Computed values

r2SCAN+rVV10 gives Y4As3 (space group R-3m) an incompressibility of 65 GPa.
r²SCAN predicts that TmBi2O4Br (space group P4/mmm) has an incompressibility of 77 GPa.
r2SCAN+U predicts that MgNi3O4 (space group Pm-3m) has an incompressibility of 201 GPa.
r²SCAN gives Ho5Tl4 (space group P63/mcm) an incompressibility of 62 GPa.
r²SCAN gives Lu3Ga5O12 (space group Ia-3d) an incompressibility of 182 GPa.
r²SCAN gives Pd17In4Se4 (space group I4/m) an incompressibility of 106 GPa.
r²SCAN predicts that Nb3Sb (space group Pm-3n) has an incompressibility of 181 GPa.
r²SCAN gives SmGaTe2 (space group R-3m) an incompressibility of 32 GPa.